Calculated properties

Crystal & Space group & Case & Functional & Result & lab value \\
\hline
Mg2In7 & P-31m, No. 162 & temperature: 300 & PET-MAD, anharmonic (SCPH), on a structure that the potential relaxed and DFT didn't & lowest static phonon frequency in the supercell at room temperature (SCPH, machine-learned potential) 13 cm-1; static frequency of the softest cell-doubling mode at room temperature (SCPH, machine-learned potential) 13 cm-1; anharmonicity score σ^A with quantum zero-point fluctuations at room temperature from SCPH using an MLIP 0.41; vibrational free energy at room temperature from SCPH with a machine-learned potential -76.1 meV/atom; onset temperature of phonon stability (SCPH, ML potential) 0.0 K; lattice anharmonicity σ at room temperature (SCPH with a machine-learned force field, zero-point effects omitted) 0.41 & - \\
Tl3AsSe4 & Pnma, No. 62 & - & r²SCAN & magnetic moment per atom 0.0 Bohr magnetons per atom & - \\
C12A7 electride & I-43d, No. 220 & - & Meep, on r2SCAN & WGP extinction ratio at 193 nm 2.1 dB; TM transmittance of the wire-grid polarizer at 193 nm 83 % & - \\
Mg2CdZnSe4 & I-42m, No. 121 & - & r²SCAN & lattice contribution to the thermal conductivity at room temperature, maximized over direction (Boltzmann equation, r2SCAN functional) 8.12 W m-1 K-1; r2SCAN isotope effect P = (κ_pure − κ_nat)/κ_nat on the lattice thermal conductivity at room temperature 3.91 % & - \\
In7GaO12 & C2/c & - & r²SCAN & shear modulus G 68 GPa; Young's modulus of elasticity 179 GPa & - \\
Gd2Ni2O5 & P4/mmm, No. 123 & - & HSE & computed smallest direct gap 2.49 eV & - \\
Sc5BS4 & I4/m, No. 87 & - & r²SCAN & transport spin polarization (negative if minority spins dominate) 0.00 %; smallest principal value of the plasma frequency tensor 3.90 eV; max. eigenvalue of the ωp tensor 4.49 eV; resistivity–mean free path product 18.0 10⁻¹⁶ Ω m²; ρ × λ (best axis) 15.4 10⁻¹⁶ Ω m²; product of bulk resistivity and mean free path along the least favourable axis 19.6 10⁻¹⁶ Ω m² & - \\
AgIn5S8 & F-43m & - & r2SCAN+rVV10 & ρ 4.90 g cm⁻³; energy above the lowest-energy combination of other phases -21 meV/atom; cohesion energy 3.66 eV atom⁻¹ & AgIn5S8 (spinel, Fd-3m): density = 4.85 g/cm³ (experimental, not X-ray) \\